Simulation summary

## AlMoTaW (#216)
EAM (force field) results
Voigt–Reuss–Hill shear modulus: 68.24 GPa
aggregate Young's modulus Y (VRH): 184.3 GPa
C11: 273.6 GPa
C12: 171.8 GPa
C44: 83.01 GPa
ν_VRH: 0.351

## GaAl3O6 (Cm)
PBE results
V/N: 9.9 A^3/atom

## ordered SrZr₀.₅Hf₀.₅S₃ (#164)
SevenNet-0 (machine-learned potential) results
lowest zone-center optical phonon frequency (negative if imaginary): -127.2 1/cm

## BaBrI, sheet
PBEsol results
remark: doubtful
mh* (harmonic average over directions): 1.300 m0

## O₅SbTa (#10)
PBEsol results
conduction-band effective mass: 0.29 m0

## S₂Se₂TaW (#156), ε_biax = +2.4% in the (0001) plane
PBE+D3(BJ) results
V/N: 20.1 A^3/atom

## germanium(II) sulfide (GeS), ultrathin sheet
LDA results
remark: without LO-TO splitting
highest optical phonon frequency at Γ: 341 1/cm

## AlGa₆Sb₇ (#44), ε_biax = -0.5% in the (001) plane
LDA results
remark: doubtful: the gap is so narrow that the bands may be crossed or inverted
calculated minimum direct band gap: 0.065 eV

## cubic perovskite barium metagermanate (#221), initially C2/m
rigid-ion Morse (force field) results
structural energy difference relative to the Pm3̄m form: 0.00 meV/atom

## SnGe (P63mc), +1.2% uniaxial strain along [0001]
LDA results
V/N: 27.4 A^3/atom

## TaVMoO8 (Cm), +2% uniaxial strain along [001]
PBEsol results
conduction-band effective mass: 1.16 m0

## wurtzite aluminum monophosphide (#186)
PBE+D3 results
calculated bandgap energy: 1.95 eV
lab value: AlP (zincblende, F-43m): band gap 2.43 eV (300 K, indirect)

## ordered Cd₀.₅Zn₀.₅S₀.₅Se₀.₅ (#25), +1.6% axial strain in the [001] direction
PBE results
remark: doubtful
ε(0): 11.0

## AuFLuP (#160)
PET-MAD-S 1.6 (machine-learned potential) results
lowest zone-center optical phonon frequency (negative if imaginary): 77.80 1/cm

## ordered Cd₀.₇₅Zn₀.₂₅Te₀.₅Se₀.₅ (#38), -3.6% [001] uniaxial strain, lateral dimensions fixed
Stillinger-Weber (force field) results
strain energy: 9.735 meV/atom
uniaxial stress (+ tensile, − compressive): -3.013 GPa

## O₉Sr₃TiZr₂ (#65), +1.5% shear, axes [010] and [100]
AM05 results
conduction-band effective mass: 0.62 m0